DFT results

When ClFK2 (No. 123) is calculated with LDA (remark: doubtful: it includes the strain energy of another functional's geometry), the KCl–KF mixing energy (Fm-3m endmembers as reference) is 124.3 meV atom⁻¹.